DFT results

At the hybrid DFT (HSE06) level, the (100) surface plane of BiSbSrZn (I4/mmm, #139) (6.7 Å slab) (remark: doubtful: it includes the strain energy of another functional's geometry) shows a surface formation energy of 0.63 J/m^2.

At the MACE-MPA-0 (machine-learned potential) level, the (100) surface of Ir8Co (I4/mmm) (4.0 Å film) shows a surface formation energy of 2.90 J/m^2.